Li4 Mn1 Te4 (I-42m); AM05; N(E) within ~0.2 eV of E_F 0.412 states/eV per atom; spin polarization near the Fermi level 99.62 %; maximum local spin moment 3.268 μB
Ge3 Ni4 Si1 (Pm), +3% biaxial strain in the (010) plane, other dimensions held; revTPSS; N(E) within ~0.2 eV of E_F 0.319 states/eV per atom
MnP-type MoAs (Pnma), +1.5% uniaxial strain along [010]; HSEsol; N(E) within ~0.2 eV of E_F 0.345 states/eV per atom; strain energy E_s 2.362 meV per atom; uniaxial normal stress (compression negative) 3.277 GPa
Co2AuSn (P4/mmm), +2% biaxial strain in the (100) plane, other dimensions held; PBEsol; N(E) within ~0.2 eV of E_F 0.877 states/eV per atom; Fermi-surface average of v_F 1.904 10⁵ m/s; spin polarization near the Fermi level -63.62 %; maximum local spin moment 0.699 μB; strain energy E_s 13.92 meV per atom; average in-plane stress (tensile positive) 7.422 GPa
Ni3In2Se2 (R-3m), +1% biaxial strain in the (0001) plane; PBEsol; N(E) within ~0.2 eV of E_F 0.550 states/eV per atom; strain energy E_s 1.482 meV per atom; average in-plane stress (tensile positive) 1.459 GPa
C1 Si1 Sn2 (R3m); r²SCAN+SOC (remark: doubtful); N(E) within ~0.2 eV of E_F 0.300 states/eV per atom
Np (Im-3m); r2SCAN; N(E) within ~0.2 eV of E_F 3.239 states/eV per atom; Fermi-surface average of v_F 3.008 10⁵ m/s
InTaNi2 (P4/mmm), on the lattice of AlTaNi2; r2SCAN; N(E) within ~0.2 eV of E_F 0.725 states/eV per atom; Fermi-surface average of v_F 4.672 10⁵ m/s; Hill-averaged shear modulus G_H 64.77 GPa; E_Hill 181.2 GPa; C11 316.8 GPa; C12 283.0 GPa
As2 Ba1 Mn1 O2 Sr1 Zn2 (I4mm), -0.5% biaxial strain in the (001) plane; r2SCAN; N(E) within ~0.2 eV of E_F 0.061 states/eV per atom; spin polarization near the Fermi level 31.74 %; maximum local spin moment 4.339 μB; strain energy E_s 0.723 meV per atom; average in-plane stress (tensile positive) -0.975 GPa
Ru3CoAl4 (Cmmm); WC; N(E) within ~0.2 eV of E_F 0.719 states/eV per atom
Mo2V2FeCoGa2 (P-4m2); BEEF-vdW; N(E) within ~0.2 eV of E_F 0.949 states/eV per atom; spin polarization near the Fermi level -50.13 %; maximum local spin moment 1.282 μB
Pd7 Si1 (Fm-3m); r2SCAN; N(E) within ~0.2 eV of E_F 1.188 states/eV per atom
Bi1 Pd2 Te1 (P-6m2), -2.4% uniaxial strain along [1-100]; BLYP; N(E) within ~0.2 eV of E_F 0.494 states/eV per atom; Fermi-surface average of v_F 5.957 10⁵ m/s
Ge2 Hg1 Se4 Sn1 (Cmmm); LDA; N(E) within ~0.2 eV of E_F 0.225 states/eV per atom
Hg3CdS2Se2 (R-3m), on the lattice of Pb3CdS2Se2; r²SCAN-L; N(E) within ~0.2 eV of E_F 0.567 states/eV per atom
C2 Co1 Lu1 (P4/nmm); PBEsol; N(E) within ~0.2 eV of E_F 0.199 states/eV per atom; Hill-averaged shear modulus G_H 113.4 GPa; E_Hill 288.4 GPa; C11 344.9 GPa; C12 149.3 GPa; C13 122.4 GPa